Formula	Space group	Method	Remark	Effective mass of electrons [m₀]
C<sub>9</sub>H<sub>7</sub>N<sub>3</sub>OS	No. 2	r2SCAN+D3(BJ)	doubtful	6.40